lithium tetrachlorogallate [P2$_{1}$/c]; DD-r2SCANH with spin-orbit coupling; excess of the least direct gap over the band gap by DD-r2SCANH 0.00 eV
DyHI2 [P63/mmc]; HSE (remark: 4f levels left out); computed least direct gap 3.96 eV; computed band gap with spin-orbit coupling 3.49 eV
CaLa2Bi2 [I4/mmm]; r²SCAN; net magnetic moment 0.00 μB/atom
La$_{3}$Pd$_{2}$Cu$_{9}$ [Immm]; r2SCAN+rVV10; volume 16.9 Å³/atom
MnGa [R$\bar{3}$m]; r²SCAN; net magnetic moment 0.00 μB/atom
Fe4GaAl3 [Pmmm]; r²SCAN; net magnetic moment 0.00 μB/atom
magnesium germanium arsenide [I$\bar{4}$2d]; a search for surface states (r2SCAN) (remark: may differ on a face or cut of like energy); computed reach of empty surface states into the gap 0.34 eV; computed reach of filled surface states into the gap 0.00 eV; computed part of the gap that surface states fill 0.34 eV
SrAu$_{4}$Cd$_{2}$ [I4/mmm], (001)-oriented surface; r²SCAN; surface energy 0.85 J/m2